{"formula": "Ru(0001) with 1 ML of H in fcc sites", "case": "surface Ru atom (bonded to 9 Ru, and to F of the adsorbate; level with the adsorbate-free surface's top heavy atom) beside adsorbed atomic F, θ = 0.99 nm⁻²", "xc": "r2SCAN ΔSCF on r2SCAN+rVV10 geometries", "remark": "its lab check passed, but had no case like this; at best metastable, as a reacted form is lower", "core-level Ru 3d5/2 binding energy (from the Fermi level, calibrated to one measured line) [eV]": 280.27, "core-level Ru 3d5/2 binding-energy shift (relative to the substrate's own line) [eV]": 0.27, "initial-state part of the Ru 3d5/2 shift (relative to the substrate's own line) [eV]": 0.38, "final-state (screening) part of the Ru 3d5/2 shift (relative to the substrate's own line) [eV]": -0.11}
{"formula": "bare RuAl(110)", "case": "surface Ru atom (bonded to 6 Al and 4 Ru, and to 2 C of the adsorbate; 0.1 Å above the adsorbate-free surface's top heavy atom; one of 2 alike) beside intact adsorbed pyrrole, coverage 1.00 per nm²", "xc": "RPBE ΔSCF on r2SCAN+rVV10 geometries", "remark": "its lab check passed, but had no case like this; its calibration, in a metal, may not carry over", "core-level Ru 3d5/2 binding energy (from the Fermi level, calibrated to one measured line) [eV]": 278.96}
{"formula": "SiO2 (amorphous, Si-CH3 coverage 4.1 nm⁻²)", "case": "Ru atom (in O4Ru; bonded to 4 O) of reacted RuO4 (turned into CH3O4Ru (with CH3 from the slab, on Si)), θ = 0.69 nm⁻²", "xc": "r2SCAN ΔSCF on r2SCAN+rVV10 geometries", "remark": "its lab check passed, but had no case like this; one small patch, and a learned potential made the glass; its calibration, in a metal, may not carry over; other products may be lower; less sure, as electrons probably drifted into a level that the hole pulls down; functionals disagree widely; less sure for a transition metal in a compound", "core-level Ru 3d5/2 binding energy (from the vacuum level of the adsorbate-free surface, calibrated to one measured line) [eV]": 291.33}